Simulation summary

Ag2BiGaSe4 (P1), Cm order by PET-MAD-S 1.6 (machine-learned potential) -> total-energy difference E − E(ordered C2/m) 12.34 meV per atom